Simulation summary

According to DFT-PBEsol, TaPO<sub>5</sub> (P4/nmm) has a static permittivity of 13.
According to r2SCAN+D3(BJ)-ATM, SnGe3S8 (I-42m) has a static permittivity of 9.
At the DFT-PBEsol level, Ti<sub>2</sub>Sc<sub>2</sub>O<sub>7</sub> (C2/m) shows a static permittivity of 16.
According to DFT-PBE, NbTaNa<sub>2</sub>O<sub>6</sub> (R3) has a static permittivity of 14.
At the DFT-PBEsol level, ScGaAl2O6 (R3) shows a static permittivity of 14.
In experiments on AlSb (F-43m), the static permittivity is 11.5. At the DFT-PBEsol level, AlSb (remark: doubtful) shows a static permittivity of 13.
At the DFT-PBE level, LaScSi2O7 (C2) shows a static permittivity of 13.
At the PBE+D3(BJ) level, In<sub>4</sub>SeS<sub>3</sub> (R3m) (remark: doubtful) shows a static permittivity of 10.
According to DFT-PBE, Rb<sub>8</sub>Se<sub>3</sub>S (Pm-3m) has a static permittivity of 7.
According to DFT-PBEsol, rosiaite (PbSb<sub>2</sub>O<sub>6</sub>) has a static permittivity of 16.
At the DFT-PBEsol level, SnSiGe<sub>4</sub>N<sub>8</sub> (C2/m) shows a static permittivity of 16.
According to DFT-PBE, SiGe<sub>2</sub>N<sub>4</sub> (I-42d) has a static permittivity of 11.
According to DFT-PBE, Mg<sub>2</sub>CaAsN (C2/m) (remark: doubtful) has a static permittivity of 11.
At the DFT (LDA) level, Ba<sub>4</sub>SeS<sub>7</sub> (P1) (remark: doubtful) shows a static permittivity of 11.
At the DFT-PBEsol level, SnTi<sub>2</sub>GeO<sub>8</sub> (Immm) shows a static permittivity of 116.
In experiments on CdS (P63mc), the static permittivity is 9.12 (wurtzite, one of two values listed). According to DFT-PBE, wurtzite CdS (P63mc) (remark: doubtful) has a static permittivity of 10.